Formula & Symmetry & Functional & Result \\
\hline
Ca[B(OH)4]2·2H2O & P2/c & r2SCAN+rVV10 & elastic stiffness constant C$_{46}$ -6.4 GPa \\
BaPd4SbAs2 & P4/mmm & r²SCAN & elastic stiffness constant C$_{11}$ 151 GPa; elastic stiffness constant C$_{12}$ 68.1 GPa; elastic stiffness constant C$_{13}$ 72.5 GPa; elastic stiffness constant C$_{33}$ 112 GPa; elastic stiffness constant C$_{66}$ 19.5 GPa \\